Computed values

Calculations on Cs2BaZn4Ga4Sb8O32 (space group P-4) with DFT (r2SCAN) yield a volume of 12.9 A^3/atom.

With DFT (r2SCAN), we obtain for the monoclinic Zn2Be3Te5 (101) surface (space group P21) a surface energy σ of 0.35 J m-2.

With r²SCAN+D4, we obtain for triclinic UVO3(AsO4)(SeO4) (space group P-1) a density ρ of 4.27 g/cm^3.

With DFT (r2SCAN), we obtain for tetragonal Ac2Al9 (space group I4/mmm) (elements: metals) a lowest antisite pair formation energy of 2.13 eV.

With DD-r²SCANH, we obtain for monoclinic Si7C7H9 (space group Cm) a calculated band gap of 4.52 eV.

With DFT (r2SCAN), we obtain for tetragonal GaAl4N5 (space group I-4) a net spin moment of 0.00 μB/atom.

Calculations on Ca2NF (space group I41/amd) with DFT (r2SCAN) yield a volume of 15.3 A^3/atom.

With vdW-DF-cx, we obtain for orthorhombic RbTlPdI4 (space group Pmmm) a volume of 41.4 A^3/atom.

Calculations on K2C2O4 (space group Pbam) with hybrid DFT (HSE06) yield a calculated band gap of 4.38 eV.

Calculations on tetragonal Ho2Pt (space group I4/mcm) with DFT (r2SCAN) yield a B0 of 82 GPa.

With DFT (r2SCAN), we obtain for L12 lanthanum tristannide (space group Pm-3m) a ΔEf of -0.56 eV atom⁻¹. As measured, it has a formation enthalpy of -253.6 kJ/mol.

Calculations on monoclinic Tb2MgZrO6 (space group P21/c) with r²SCANh (remark: 4f levels left out) yield a calculated band gap of 5.94 eV.

Calculations on Cu25As2Se10 (space group P1) with DFT (PBEsol) yield a ΔEf of -0.04 eV atom⁻¹.

Calculations on orthorhombic MnMo17S36 (space group Amm2) with HSE06+D3 yield a calculated band gap of 0.60 eV.

With DFT-LDA, we obtain for rhombohedral Hf3Hg2N2 (space group R-3m) (compare: mixture) a LDA equilibrium volume of 15.13 A^3/atom and an E_form calculated within the LDA of -1.286 eV atom⁻¹.

With r²SCAN+rVV10, we obtain for monoclinic CsRbWMo2Tc3Sb3Se3 (space group P21/m) a modulus of rigidity (G) of 18 GPa and a modulus of elasticity in tension of 45 GPa.

Calculations on tetragonal NaZn2AlTe4 (space group I-4) with hybrid DFT (HSE06) yield a calculated minimum vertical gap between the valence and conduction bands of 2.01 eV and a calculated band-gap energy (incl. SOC) of 1.73 eV.

Calculations on tetragonal MnHfTe (space group P4/nmm) with DFT (r2SCAN) yield a volume of 23.0 A^3/atom.

Calculations on the tetragonal Zn4Po3Se (103) surface (space group I-42m) with DFT (r2SCAN) yield a surface energy σ of 0.39 J m-2.

Calculations on MgHg2Cd2Te5 (space group I-4m2) with r²SCAN+rVV10 yield a net spin moment of 0.00 μB/atom.

Calculations on cubic Y2Pd2O7 (space group Fd-3m) with r²SCAN+rVV10 yield a net spin moment of 0.00 μB/atom.

With r²SCAN+D4, we obtain for rhombohedral H2Si2O3 (hydridosilsesquioxane) (space group R-3) a calculated band gap of 6.92 eV.

With DFT (r2SCAN), we obtain for the orthorhombic ScTcN2 (103) surface (space group Pnma) a r2SCAN molecular adsorption energy of CH4 of -0.20 eV.

Calculations on a dilute solid solution of copper in hexagonal TiTa2N3 (space group P-62m) with DFT (PBEsol) yield an E_sol(Cu) of 1.40 eV, a solution energy of Cu referenced to its chemical potential at saturation of 1.40 eV, a change in supercell volume due to one Cu atom of 1.4 Å3 and a ΔH_sol(saturation) − ΔH_sol(elemental reference) of 0.00 eV.

With DFT (r2SCAN), we obtain for the (112) surface of MoNiB (space group Pnma) (no spin) a surface energy σ of 2.99 J m-2.

With r²SCAN+rVV10, we obtain for tetragonal Zr3Te2 (space group I4/mmm) a density ρ of 6.86 g/cm^3, an E_hull (compound itself excluded from the hull) of 43 meV per atom, a cohesive energy (E_coh) of 5.44 eV atom⁻¹ and a density of states at the Fermi energy of 0.37 per eV per atom.

Calculations on orthorhombic KTiTaO5 (space group Pnma) with DFT (r2SCAN) yield a net spin moment of 0.00 μB/atom.

With DFT (r2SCAN), we obtain for tetragonal La2Gd2Si2O7S3 (space group I41/amd) a volume of 15.8 A^3/atom.

With DFT (r2SCAN), we obtain for trigonal CoSi4 (space group P3121) a modulus of rigidity (G) of 81 GPa and a modulus of elasticity in tension of 202 GPa.

With DFT (r2SCAN), we obtain for Na2CoCuAl4Si2 (space group I4/mmm) (remark: the magnetic order is undecided) a net spin moment of 0.03 μB/atom.

With a fit to the RPA's screening (on r²SCAN's bands), we obtain for hexagonal BeWN2 (space group P63mc) a screening wavenumber of 1.51 Å⁻¹.

With DFT-LDA, we obtain for the trigonal IrPd11Au4Sn13Sb3 (10-10) surface (space group P3m1) a surface energy σ of 1.05 J m-2.